DFT results

At the ωB97M-V/SMD//B3LYP-D4 level, the aqueous cleavage of the Si-Si bond of Si(SiH3)3-SiH3 (a cluster model of silicon) by water (helped by NH3) (3 further explicit waters, etchant at 1 mol/L, associative path) (remark: this method missed its lab check) shows a Gibbs energy barrier at 25 °C (largest rise from the reactants or any minimum reached first) of 110.5 kJ/mol, a log10 of the Eyring rate per bond in s⁻¹ (25 °C, 1 mol/L of etchant) of -6.6 and a log10 of the second-order Eyring rate constant per bond in L mol⁻¹ s⁻¹ (25 °C, dilute limit) of -6.6.

According to PBE0-D3(BJ)/SMD//B3LYP-D4, Si-Si bond oxidation in an aqueous medium with HO₂⁻ as the oxidant (silicon represented by a Si(SiH₃)(OH)₂-SiH₃ cluster) (1 further explicit water, etchant at 1 mol/L, multistep oxidation) (remark: this method missed its lab check; rough, as its top isn't a saddle; with so few waters the barrier may be far off) has a Gibbs energy barrier at 25 °C (largest rise from the reactants or any minimum reached first) of 30.5 kJ/mol and a log10 of the Eyring rate per bond in s⁻¹ (25 °C, 1 mol/L of etchant) of 7.5.

According to LC-ωPBE-D3(BJ)/SMD//B3LYP-D4, wet etching of the Si-O bond of SiF₃-OAl(OH)₃⁻ by OH⁻ (cluster model of a silicate of Al) (3 extra explicit H2O, [etchant] = 1 M, associative alternative to the lowest pathway found) (remark: this method missed its lab check; continuum solvation is poor at so high a charge; the metal has fewer neighbors than in many solids, so may react far more easily than its film; the metal may hold too few waters; forms with a further bridge, which can be much lower, were left out) has a Gibbs energy barrier at 25 °C (largest rise from the reactants or any minimum reached first) of 70.5 kJ/mol.

At the r2SCAN-D4/SMD//B3LYP-D4 level, the aqueous cleavage of the Ge-H bond of Ge(GeH3)3-H (a cluster model of germanium) by F⁻ with NH4⁺ (3 extra explicit H2O, [preassociated etchant] = 1 M, direct route, no adduct) (remark: this method missed its lab check; ωB97M-V's barriers for Ge and SiGe are far above those from measured etch rates) shows a Gibbs energy barrier at 25 °C (largest rise from the reactants or any minimum reached first) of 134.3 kJ/mol and a log10 of the Eyring rate per bond in s⁻¹ (25 °C, 1 mol/L of preassociated etchant) of -10.7.

At the ωB97M-V/SMD//B3LYP-D4 level, the aqueous oxidation of the Ge-H bond of Ge(SiH3)3-H (a cluster model of SiGe) by peracetic acid with HF (3 further explicit waters, etchant at 1 mol/L, its parts already together, one-step oxidation) (remark: this method missed its lab check; B3LYP-D4 and ωB97M-V disagree, so the saddle may be misplaced; probably too high, as this functional overestimates saddles with a long O-O bond; ωB97M-V's barriers for Ge and SiGe are far above those from measured etch rates) shows a Gibbs energy barrier at 25 °C (largest rise from the reactants or any minimum reached first) of 127.3 kJ/mol and a log10 of the Eyring rate per bond in s⁻¹ (25 °C, 1 mol/L of preassociated etchant) of -9.5.

According to LC-ωPBE-D3(BJ)/SMD//B3LYP-D4, the attack of HF₂⁻ on SiF₃-OAl(OH)₂(H₂O) (a cluster representing aluminum silicate) that breaks the Si–O bond in water (3 extra explicit H2O, [etchant] = 1 M, associative alternative to the lowest pathway found) (remark: this method missed its lab check; the metal has fewer neighbors than in many solids, so may react far more easily than its film; the metal may hold too few waters; forms with a further bridge, which can be much lower, were left out) has a Gibbs energy barrier at 25 °C (largest rise from the reactants or any minimum reached first) of 51.6 kJ/mol.

At the r2SCAN-D4/SMD//B3LYP-D4 level, the SiH₂(SiH₃)-H cluster (silicon model) with its Si-H bond oxidized by peracetic acid and HF in aqueous solution (3 further explicit H2O molecules, [etchant] 1 M, preassociated, alternative path, multistep oxidation pathway) (remark: this method missed its lab check) shows a Gibbs energy barrier at 25 °C (largest rise from the reactants or any minimum reached first) of 119.7 kJ/mol.

At the LC-ωPBE-D3(BJ)/SMD//B3LYP-D4 level, the aqueous oxidation of the Ge-Ge bond of GeH2(GeH3)-GeH3 (a cluster model of germanium) by H2O2 (6 further explicit waters, etchant at 1 mol/L, one-step oxidation) (remark: this method missed its lab check; ωB97M-V's barriers for Ge and SiGe are far above those from measured etch rates) shows a Gibbs energy barrier at 25 °C (largest rise from the reactants or any minimum reached first) of 204.2 kJ/mol and a log10 of the Eyring rate per bond in s⁻¹ (25 °C, 1 mol/L of etchant) of -23.0.